First-principles data

According to HSE06, the F_O-N_O complex in sinoite (Si2N2O) (ground-state structure at each charge state q) (remark: the supercell may bias an open shell's anisotropy; not checked against measurements) has a change in charged-state formation energy at E_F = VBM, q = +1, hydrostatic ΔV/V = -1.5% of 24 meV, a change in charged-state formation energy at E_F = VBM, q = +1, hydrostatic ΔV/V = +1.5% of -36 meV, a change in defect formation energy at -2% biaxial strain in the (001) plane for charge state +1, with the Fermi level at the VBM of 12 meV, a change in defect formation energy at +2% biaxial strain in the (001) plane for charge state +1, with the Fermi level at the VBM of -129 meV, a strain-induced shift in formation energy for charge state q = +1 with E_F at the valence band maximum, uniaxial stress along [100], ε = -1% of -22 meV and a strain-induced shift in formation energy for charge state q = +1 with E_F at the valence band maximum, uniaxial stress along [100], ε = +1% of 16 meV.

According to HSE06, the Sc_Hf-Si_Hf complex in ferroelectric orthorhombic HfO2 (ground-state structure at each charge state q) (remark: the supercell may bias an open shell's anisotropy; not checked against measurements) has a change in charged-state formation energy at E_F = VBM, q = -2, hydrostatic ΔV/V = -1.5% of 90 meV, a change in charged-state formation energy at E_F = VBM, q = -2, hydrostatic ΔV/V = +1.5% of -97 meV, a change in defect formation energy at -2% biaxial strain in the (001) plane for charge state -2, with the Fermi level at the VBM of 62 meV, a change in defect formation energy at +2% biaxial strain in the (001) plane for charge state -2, with the Fermi level at the VBM of -230 meV, a strain-induced shift in formation energy for charge state q = -2 with E_F at the valence band maximum, uniaxial stress along [100], ε = -1% of -19 meV and a strain-induced shift in formation energy for charge state q = -2 with E_F at the valence band maximum, uniaxial stress along [100], ε = +1% of 10 meV.